Computed values

With DFT (LDA), we obtain for tetragonal MnGe2 in #140 (remark: doubtful) an atomic volume of 13.4 A^3/atom.

Calculations on tetragonal AlCuPd2 in #123 with DFT (r2SCAN) yield an atomic volume of 13.6 A^3/atom.

With LC-ωPBE, we obtain for rhombohedral SnMn2ZnO6 in #146 (no spin) (remark: doubtful: it includes the strain energy of another functional's geometry) a total energy relative to the ferromagnetically initialized calculation of 2139 meV per Mn atom.

Calculations on monoclinic Zr2HfS3Te3 in #8 (at 1.5 GPa) with r2SCAN+D3(BJ) yield a maximum first-shell Hf–neighbour separation r_max of 2.504 Å and a ΔV/V of -4.608 %.

Calculations on Sc2Mn2Ga2C in C2/m (at 20 GPa) with DFT (LDA) yield an atomic volume of 12.4 A^3/atom.

Calculations on C14H10N4S4 in C2/m with r2SCAN+D3(BJ) yield an atomic volume of 10.9 A^3/atom.

With HSE12s, we obtain for orthorhombic Al3N2P in #36 (on the lattice of Ga3N2P) a calculated band gap of 3.62 eV.

With DFT (LDA), we obtain for β-ZrSi in Cmcm (-2% uniaxial strain along [001]) a DOS within ~0.2 eV of E_F of 0.272 states/eV per atom and an average v_F of 4.931 10⁵ m/s.

Calculations on trigonal Ti3SbO2 in #164 (at 3 GPa) with r2SCAN+SOC yield a calculated band gap of 0.00 eV.

With DFT (r2SCAN), we obtain for rhombohedral ZnPd4O8 in #166 a calculated band gap of 0.00 eV.

Calculations on tetragonal In4IrHf5 in #123 with DFT (LDA) yield a DOS within ~0.2 eV of E_F of 0.701 states/eV per atom.

With DD-r2SCANH, we obtain for monoclinic C10H10Cl4N2Pt in #12 a calculated minimum vertical band gap of 3.198 eV.

Calculations on monoclinic AsOF in #9 (+2% biaxial strain in the (100) plane) with DFT (r2SCAN) yield a conduction-band effective mass of 0.89 mₑ.

With mBJ, we obtain for rhombohedral InLu3O6 in #148 a calculated band gap of 5.19 eV.

Calculations on α-O (+1% uniaxial strain along [010]) with rVV10 yield an atomic volume of 17.4 A^3/atom.

Calculations on tetragonal PbCoRh2 in #139 with PBEsol+SOC yield a DOS within ~0.2 eV of E_F of 1.120 states/eV per atom, a maximum local spin moment of 1.717 Bohr magnetons and a maximum magnitude of the site-projected orbital moment of 0.147 Bohr magnetons.

With DFT-PBEsol, we obtain for rhombohedral ZnAg2IrSc4 in #166 (at 4 GPa) a calculated band gap of 0.00 eV.

Calculations on LiYPo2 in R-3m with r2SCANh yield a calculated minimum vertical band gap of 2.713 eV.

Calculations on orthorhombic SnGe2SiO8 in #65 (-0.8% uniaxial strain along [010]) with HSE06@PBE yield a calculated minimum vertical band gap of 3.807 eV.

Calculations on orthorhombic Al8Ag2Ni2W3Ru in #69 with optB86b-vdW (remark: doubtful: it includes the strain energy of another functional's geometry) yield an E_f of -0.16 eV per atom.

Calculations on monoclinic CaLi2AsP in #8 with DFT (r2SCAN) yield a density ρ of 2.943 g cm⁻³, an average nearest-neighbor distance of 2.569 Å, an a-axis lattice constant of 10.62 Å, a unit cell dimension b of 5.824 Å, a c of 10.23 Å and a cell angle beta (conventional cell) of 121.1 deg.

With OFR2, we obtain for bixbyite Mn2O3 in #206 a magnetic moment of 1.60 Bohr magnetons per atom.

With HSE06+D3(BJ), we obtain for C9H5N in P-1 (at 1 GPa) (remark: doubtful) a conduction-band effective mass of 2.05 mₑ.

Calculations on cubic IrSr2 in #225 with r2SCAN+D3(BJ)-ATM yield an E_f of -0.12 eV per atom.

With DFT (r2SCAN), we obtain for monoclinic SnTiZrPb3O9 in #8 (-0.5% biaxial strain in the (010) plane) an a-axis lattice constant of 10.10 Å, a unit cell dimension b of 5.748 Å, a c of 7.050 Å, a density ρ of 8.309 g cm⁻³, an average nearest-neighbor distance of 2.070 Å and a shortest Sn nearest-neighbour distance of 2.007 Å.

Calculations on monoclinic Sc2CaSiO6 in #9 with hybrid DFT (HSE06) yield a calculated band gap of 6.23 eV.

With DFT-PBEsol, we obtain for tetragonal CuPtO4 in #109 an E_f of -0.46 eV per atom.

Calculations on Ti4C5 in I4/m (on the lattice of Ti4N5) with optB88-vdW yield a DOS within ~0.2 eV of E_F of 0.360 states/eV per atom.

With PBEsol+DMFT, we obtain for CoSb3Se3S5 in Cm a calculated band gap of 0.00 eV.

Calculations on rhombohedral Zn2Co3Nb2 in #166 (no spin) with DFT-PBEsol yield a DOS within ~0.4 eV of E_F of 0.653 states/eV per atom and a ΔE vs. the FM-initialized calculation of 12.01 meV per Co atom.

Calculations on rhombohedral Al7P4Sb3 in #146 with SG4 yield a calculated band gap of 1.08 eV.

Calculations on tetragonal CuRu2Co in #123 with DFT-PBEsol yield a DOS within ~0.2 eV of E_F of 1.213 states/eV per atom, an average v_F of 3.246 10⁵ m/s, a spin polarisation of the electronic states near the Fermi level of -13.08 %, a Hill shear modulus of 119.1 GPa, a modulus of elasticity (Hill average) of 310.6 GPa and a C11 of 409.3 GPa.